Computed values

- In3Au4MgBa2 [P-4m2]: DFT (r2SCAN) states at the Fermi level 0.67 per eV per atom
- KTi6S8 [P-3]: DFT (r2SCAN) width of hyperbolic range 0.00 eV, mean interband ε2 from 800 to 2500 nm 27
- Cu2Cr2O7 [C2/c]: r2SCAN+U formation energy -1.41 eV per atom
- AlAc4Te3 [Pm-3m]: r2SCAN+rVV10 calculated band gap with spin-orbit coupling 0.00 eV
- CeLaTl2S4 [P2/m]: r2SCAN+rVV10 mean electron effective mass 5.20 electron masses
- Al2ZrHf3 [Fmm2]: DFT (r2SCAN) mean interband ε2 from 800 to 2500 nm 29
- YMg4Rh2 [P42/mnm]: DFT (r2SCAN) unscreened plasma energy of free electrons 4.39 eV, least unscreened plasma energy over polarisations 4.15 eV, lowest plasmon 10.92 eV, plasmonic quality −ε1/ε2 at 633 nm 0.56, sunlight absorbed by an opaque piece 34 %, daylight through a 10 nm film 27 %
- NiPdPtZn [I-4m2]: DFT (r2SCAN) magnetisation 0.28 T, spin polarisation at Fermi level -69 %
- K4I3Cl [Cmmm]: r2SCAN + SOC valence spin splitting 0.00 meV, valence spin splitting coefficient α 0.00 eV Å, conduction spin splitting 0.00 meV, conduction spin splitting coefficient α 0.00 eV Å
- PaC [Fm-3m]: DFT (r2SCAN) wavelength (dip in reflectance) 510 nm, reflectance (dip in reflectance) 35 %
- NiBa3 [Cmcm]: r2SCAN+rVV10 electrons per atom (filled shells, Ba 5p) 6.0, band centre from the Fermi level (filled shells, Ba 5p) -14.25 eV, electrons per atom (filled shells, Ni 3d) 9.2, band centre from the Fermi level (filled shells, Ni 3d) -1.31 eV
- C28H14F10N4 [P-1]: hybrid DFT (HSE06) calculated band gap 3.02 eV
- KY(SeO3)2 [Pnma]: r2SCAN shifted to the HSE06 gap refractive index at long wavelengths 1.75, electronic permittivity 3.06, refractive index at 589 nm 1.78, birefringence at long wavelengths 0.104, birefringence at 589 nm 0.112, Abbe number 40
- Pu3CeCa4N8 [R-3m]: DFT (r2SCAN) largest spin moment within a sphere 3.67 μB
- GaIn3La4 [P4/mmm]: DFT (r2SCAN) plasma frequency 3.06 eV, rms Fermi velocity 5.22 ×10⁵ m/s, resistivity times mean free path 34.7 ×10⁻¹⁶ Ω m², lowest plasma frequency 2.69 eV, highest plasma frequency 3.23 eV, resistivity times mean free path along best axis 29.8 ×10⁻¹⁶ Ω m²
- C26H12N4S2 [P-1]: r2SCAN+rVV10 hole mass (at 23° from [01−1]) 1.6 m_e, hole mass (at 14° from [011]) 4.6 m_e